Calculated properties

* As2SO2 [C2]: rev-vdW-DF2 (remark: doubtful: the cell and its end members may not have kept one structure) energy of mixing ΔE_mix (reference states: As2O3 and As2S3, both in space group C2) 62.92 meV atom⁻¹